First-principles data

Al₈Mg₈LaSrBaCsN₁₆ (210) [I-4, tetragonal] | r2SCAN | surface formation energy 1.28 J/m²